{"compound": "ordered AlAs0.5Sb0.5", "space_group": "R3m", "system": "(11-20) surface, 8.5 Å film", "method": "DFT (PBE)", "average distance from each atom to its closest neighbor [Å]": 2.521, "extent of the slab's atomic coordinates along the surface normal [Å]": 7.284, "shortest interatomic distance [Å]": 2.458}
{"compound": "cadmium mercury zinc telluride (CdHg2ZnTe4)", "space_group": "Pmm2", "method": "DFT (PBE)", "length of lattice vector a [Å]": 4.600, "lattice constant b [Å]": 9.239, "lattice parameter c [Å]": 6.547}
{"compound": "BiSbSeTe2", "space_group": "Pm", "method": "PET-OMAD-S+D3(BJ) (machine-learned potential)", "bulk modulus [GPa]": 48}
{"compound": "Mg2PCl", "space_group": "P3m1", "system": "(11-20) surface, 5.9 Å film", "method": "DFT (PBE)", "VBM depth below vacuum [eV]": 4.93}